DFT results

Formula, Case, Method, Remark, Ionization energy [eV]
Bi5SbSeTe8, "nanosheet, biaxial in-plane strain ε = -2%", revPBE+D3(BJ), -, 5.10
SnGeS2Se2, sheet, DFT (LDA), -, 5.92
gallium monoselenide, nanosheet, DFT-r2SCAN, -, 6.10
indium(II) sulfide, "nanosheet, ε_yy = +1.5%, other strain components zero, y in-plane and ⊥ shortest lattice vector", HSE06@PBE, -, 6.80
In3GaSe4, nanosheet, DFT-PBE, doubtful, 5.96
Sb2SeTe2, nanosheet, DFT-PBEsol, doubtful, 4.94
Mo2S3Se, "nanosheet, biaxial in-plane strain ε = +1%", DFT (LDA), doubtful, 5.81
boron antimonide, "nanosheet, biaxial in-plane strain ε = +3.6%", DFT-HSE06, -, 4.91
AuCuO4F2, nanosheet, DFT-PBEsol, -, 6.64
CuAlI4, "sheet, -0.5% biaxial strain in its plane", HSE03, -, 5.55
Hf2TiS3Se3, nanosheet, DFT-PBEsol, -, 5.49
InSbSeTe2, sheet, DFT-PBEsol, doubtful, 5.43
BiSb5Se3Te6, "sheet, +1.5% uniaxial strain along a shortest lattice vector, other dimensions held", revPBE+D3(BJ), -, 4.98
MoSTe, "nanosheet, biaxial in-plane strain ε = +3%", DFT (LDA), doubtful, 4.39
CuBr, sheet, DFT-PBEsol, -, 5.26
YInSe2Cl2, "nanosheet, at the lattice parameters of YInTe2Cl2", DFT-PBE, doubtful, 6.60
zinc(II) chloride, "nanosheet, at the lattice parameters of NiCl2", r²SCAN+rVV10, -, 7.97
Sn2GeSe6, nanosheet, DFT (LDA), -, 5.95
germanium(II) selenide, "nanosheet, biaxial in-plane strain ε = +0.75%", DFT-PBE, -, 4.62
In3GaTe2Se2, "sheet, +2% uniaxial strain in its plane, at right angles to a shortest lattice vector", SCAN, doubtful, 5.81
Ge2SSe, sheet, DFT-PBE, -, 4.69
ZrSSe, "nanosheet, biaxial in-plane strain ε = +1%", DFT-HSE06, doubtful, 6.30
GeBi2Te4, "nanosheet, biaxial in-plane strain ε = +1%", vdW-DF-cx, doubtful, 5.38
BeSiCS, nanosheet, DFT-r2SCAN, doubtful, 4.98
diantimony tritelluride, nanosheet, DFT (LDA), -, 5.11
PbSeO3, "sheet, -1.5% biaxial strain in its plane", WC, -, 5.97
TiSTe, "nanosheet, at the lattice parameters of HfSTe", DFT-HSE06, "doubtful: the step to a band edge, which was taken from another method's bands, may not hold here", 5.11
gallium monosulfide, "nanosheet, biaxial in-plane strain ε = +3%", PBE0@PBE, -, 6.98
zirconium disulphide, "nanosheet, uniaxial ΔL/L_0 = +4.8% along the in-plane direction orthogonal to a shortest lattice vector", DFT-PBEsol, -, 6.34
GeSSe, "sheet, on the lattice of SnSSe", DFT-r2SCAN, doubtful, 6.98
SnSSe, nanosheet, HSEsol, doubtful, 6.06
stannic sulfide, nanosheet, MS2, -, 7.03